Compound & Space group & Case & Theory & Remark & Result \\
\hline
Mg4Pt4ZnIn3 & P-43m & - & DFT (PBEsol) & - & bulk modulus 91 GPa \\
BaZn2AsSb (100) surface & P4/nmm & 4.8 Å film & DFT-LDA & - & density of states within about 0.2 eV of the Fermi level 0.319 states/eV per atom \\
Li4IrO4 (101) surface & I4/m & 9.8 Å film & HSE06 hybrid DFT & not the ground state; doubtful: two programs disagree under PBEsol & largest spin moment on one atom 1.540 μB \\
Fe7InN2 & Fm-3m & - & r2SCAN meta-GGA & - & lattice constant a 7.690 Å \\
Ca3Pt2Ga4 & C2/m & - & HSE06 hybrid DFT & - & density of states within about 0.4 eV of the Fermi level 0.397 states/eV per atom \\
Y6GaTe5 & C2/m & - & DFT (PBEsol) & - & formation energy -1.32 eV/atom \\
Ir5AuZn6 & Immm & neutral Au-on-Ir antisite (site 1 of 3), 24-atom cell & r2SCAN+SOC & - & density of states within about 0.4 eV of the Fermi level 0.385 states/eV per atom \\
La2SiO5 & P21/c & Ti-on-La substitution (8-fold site), 1 in 8 & DFT (PBEsol) & - & net spin moment of the cell 1 μB \\
ZrTi2Te6 & P-31m & - & HSE06 hybrid DFT & - & density of states within about 0.4 eV of the Fermi level 0.250 states/eV per atom \\
Mg2CdO3 & P2/m & - & SevenNet-l3i5+D3(BJ) (machine-learned potential) & - & shear modulus (Hill average) 74.99 GPa; Young's modulus (Hill average) 193.8 GPa; Poisson's ratio (Hill average) 0.292; longitudinal speed of sound in a polycrystal 6.917 km/s; transverse speed of sound in a polycrystal 3.750 km/s; elastic Debye temperature 562.8 K \\
Ti2TaRu3 & Cmmm & - & PET-OMat-S (machine-learned potential) & - & lowest optical phonon at the zone centre (negative if imaginary) 119.2 cm⁻¹ \\
Ca2ScPd3As4 & P-4m2 & Lu substituting for Sc, 1 in 4 & r2SCAN+SOC & - & density of states within about 0.4 eV of the Fermi level 0.365 states/eV per atom \\
TaAu5 (110) surface & C2/m & 11.1 Å film & SCAN+rVV10 & doubtful: it includes the strain energy of another functional's geometry & surface energy 1.56 J/m2 \\
Ti2SbTe2 & R-3m & 2D form, 2 layers & mBEEF & - & density of states within about 0.2 eV of the Fermi level 0.568 states/eV per atom \\
Mg2YAs2 & - & (11-20)-oriented film, about 11 Å thick (on the ordered crystal's own axes), with Cd for the outermost Mg & HISS+SOC & - & theoretical band gap 0.00 eV \\
Ba8Rh3Ag & R-3m & - & HSE06 hybrid DFT & - & density of states within about 0.4 eV of the Fermi level 0.541 states/eV per atom \\
TlFeBr3 & Pnma & (001) surface, 7.5 Å film & HSE06 hybrid DFT & - & surface energy 0.08 J/m2 \\
K4CdCl6 & R-3c & neutral Cl vacancy, 44-atom cell & r2SCAN+rVV10 & - & net spin moment of the cell 1 μB; largest spin moment on one atom 0.276 μB \\
TiMo5N6 & I4/mmm & - & DFT (PBEsol) & - & density of states within about 0.4 eV of the Fermi level 0.340 states/eV per atom; energy of mixing from MoN and TiN in the Pm-3m structure -32.86 meV/atom \\
Fe4Co & Fmmm & - & HSE06 hybrid DFT & - & density of states within about 0.2 eV of the Fermi level 0.367 states/eV per atom; spin polarisation near the Fermi level -47.08 %; largest spin moment on one atom 2.940 μB \\
Fe6GaAl & P4/mmm & Ni-on-Fe substitution (next to 4 Al and 8 Fe), 16.7% Ni & PBEsol+SOC & - & density of states within about 0.4 eV of the Fermi level 0.750 states/eV per atom; net spin moment of the cell 11.89 μB; largest spin moment on one atom 2.376 μB; largest orbital moment on one atom, in size 0.059 μB \\
Hf3Ge2 & P4/mbm & Au-on-Hf substitution (6-fold site), 1 in 18 & PET-OMat-S (machine-learned potential) & - & substitution energy 2.21 eV \\
Fe3Ni4 & Immm & - & EAM (force field) & - & volume 10.5 Å³/atom \\
L12 Mn3Sb & Pm-3m & - & rev-vdW-DF2 & - & density of states within about 0.2 eV of the Fermi level 1.385 states/eV per atom; mean Fermi velocity 1.898 10⁵ m/s; spin polarisation near the Fermi level -13.01 %; largest spin moment on one atom 3.023 μB \\